Simulation summary

* amorphous indium gallium zinc oxide with an atomic ratio of In:Ga:Zn = 5:1:3, O atom (neighbours In at 2.11 Å (which has 5 O), In at 2.14 Å (6 O), In at 2.15 Å (4 O), In at 2.17 Å (5 O); 2.64 Å from the defect) at an O vacancy (charge +1; the missing O was bonded to 4 In; nearest metals In at 2.0 Å, In at 2.4 Å, In at 2.6 Å, In at 2.6 Å and Zn at 3.3 Å): HSE06 on r2SCAN geometries (remark: a learned potential made the glass; it may ionize in a larger cell) spin-up minus spin-down s-electron count in the atomic PAW sphere 0.010 electrons, p-orbital spin population in the atom's PAW sphere 0.048 electrons
* the gas-phase dissociative ionization e⁻ + GeClBr3 → GeBr3 + Cl⁺ + 2 e⁻: PBE0-D3(BJ)//ωB97X-D3(BJ) (remark: not checked against measurements) 0 K thermochemical limit for the reaction 16.55 eV
* a-HfO₂ slab with 6.7 surface OH per nm², reaction C2F3O2* + H* → CF3COOH at a full inhibitor layer of CF3COOH (bound by CF3COOH + OH* → C2O2F3* + H2O; 4.2 per nm²), 1.19 nm² cell: transition-state theory on ωB97M-V//r2SCAN+rVV10 (remark: r2SCAN+rVV10 missed its lab check on layers' densities and losses; an upper limit; one patch of a glass that a learned potential made; the loss may only thin the layer) log10 of the net rate per site in s⁻¹ at 150 °C, ignoring competing reactions -7.0, log10 of the net rate per site in s⁻¹ at 250 °C, ignoring competing reactions -3.2, log10 of the net rate per site in s⁻¹ at 350 °C, ignoring competing reactions -0.7, log10 of the net rate per site in s⁻¹ at 450 °C, ignoring competing reactions 1.2
* α-alumina, missing O atom, charge -1, spin 1/2, about C1 symmetry, nucleus: O with 4 Al at 1.84 to 2.04 Å, 2.04 Å from the atom with the most spin: r2SCAN on HSE06 geometries (remark: this charge is never the stable one) CQ(¹⁷O) 2.60 MHz, Voronoi spin population of the atom 0.047 electrons
* α-quartz SiO2 (P3221), interstitial Si, in its lowest form at each charge: HSE06 hybrid DFT (remark: not checked against measurements) hydrostatic strain-induced shift in formation energy for charge state q = +2 at ΔV/V = -1.5%, with EF at the valence band maximum 60 meV, hydrostatic strain-induced shift in formation energy for charge state q = +2 at ΔV/V = +1.5%, with EF at the valence band maximum -44 meV, formation energy at -2% (001) biaxial strain relative to the unstrained crystal, charge state +2, Fermi level at the valence band maximum 187 meV, change in defect formation energy at -1% strain under uniaxial stress along [100] for charge state +2, most favorable orientation, Fermi level at the VBM -2 meV, change in defect formation energy at +1% strain under uniaxial stress along [100] for charge state +2, most favorable orientation, Fermi level at the VBM -71 meV
* MoOCl4 adsorbed on Mo(110) precovered with 5.3 Cl per nm², 1.12 nm² cell: RPBE//rev-vdW-DF2 (remark: the same calculation in rev-vdW-DF2 missed its lab check on clean surfaces; the layer rearranges into a higher form than its reference, and a lower one may exist; it may split as it lands) adsorbate binding energy (negative = attractive) -1.92 eV
* gas-phase dissociation BMe(NMe2)⁺ → BMe + NMe2⁺: ωB97M-V//ωB97X-D3(BJ) (remark: not checked against measurements; a ground state's spin is unsure; the ion is taken intact, though it has a lower isomer) D(0 K) 7.31 eV
* amorphous indium gallium zinc oxide with an atomic ratio of In:Ga:Zn = 3:1:1, O atom (bonded to 1 In, 1 Ga and 2 Zn; 2.99 Å from the defect) at an O vacancy holding one H (charge -1; as H on metal; the missing O was bonded to 2 In and 1 Zn; nearest metals In at 1.6 Å, In at 2.1 Å, In at 2.2 Å, Zn at 2.6 Å and Zn at 3.1 Å): LAK on r2SCAN geometries (remark: such values missed their lab check; a learned potential made the glass; it may ionize in a larger cell; metals trap two of the electrons, and in HSE06 such forms are almost never as stable as charge +1) ¹⁷O C_Q 1.52 MHz
* the gas-phase dissociative ionization e⁻ + SiHBr → SiBr⁺ + H + 2 e⁻: B2GP-PLYP-D3(BJ)//ωB97X-D3(BJ) (remark: not checked against measurements) 0 K thermochemical limit for the reaction 10.21 eV
* isolated Al adatom at the A step of stepped Cu(111) (square microfacet): r2SCAN+rVV10 adatom energy at the step bottom relative to the terrace -0.845 eV
* wurtzite AlN co-doped with Zn (16.7% of cation sites) and Hf (16.7% of cation sites), (0001) film at -1% biaxial strain, one quasi-random Al32Zn8Hf8N48 cell: HSE06 on r2SCAN+rVV10 geometries (remark: this method missed its lab check) theoretical band gap Eg (counting any defect levels) 3.10 eV
* GaN (wurtzite), Sc content 41.7% of cation sites, (0001) film at +1% biaxial strain, one quasi-random Ga28Sc20N48 cell: r2SCAN+rVV10 CN_eff(Ga) 4.0, mean bond distance of Ga to its bonded neighbours 1.971 Å, CN_eff(Sc) 4.0, mean bond distance of Sc to its bonded neighbours 2.086 Å, CN_eff(N) 3.9, mean bond distance of N to its bonded neighbours 2.011 Å
* chain-C6 adsorbed on Al/Rh-terminated RhAl(110), chain-C6: a chain of bare carbon atoms: optB88-vdW//rev-vdW-DF2 (remark: the same calculation in rev-vdW-DF2 missed its lab check) formation energy referenced to gas-phase CH₄ and H₂ 11.35 eV
* pristine surface of amorphous InGaZnO₄, surface O atom (bonded to Ga, and to C of the adsorbate; 0.4 Å above the adsorbate-free surface's top heavy atom) beside intact adsorbed CoCp(CO)2, coverage 0.86 per nm²: r2SCAN on r2SCAN+rVV10 geometries (remark: one small patch, and a learned potential made the glass; a bond of the surface opens) Bader atomic charge q(O) in the electronic ground state -1.22 e, Q_Bader of O (final state, incl. core-hole charge) -0.72 e
* pristine TiN(100), reaction InMe3 → InMe2* + Me* (InMe3 = trimethylindium), 1.16 nm² cell: r2SCAN+rVV10 (remark: a structure isn't fully relaxed) In–C separation at the saddle point for the bond that breaks 2.92 Å, lower limit of the transition-state imaginary frequency 74 cm⁻¹, ΔE_ZPE of the transition state with respect to the isolated reactants 0.00 eV
* otherwise H-terminated Si(110), reaction Ge2H6(g) → Ge2H5* + H* (dissociative adsorption) at two bonded surface atoms (bare Si and bare Si), 1.25 nm² cell: rev-vdW-DF2//r2SCAN+rVV10 (remark: r2SCAN+rVV10 missed its lab check on barriers) activation barrier from the adsorbed state 0.30 eV, transition-state energy relative to the separated reactants -0.21 eV, overall kinetic barrier (largest cumulative energy climb between any state and a later one) 0.30 eV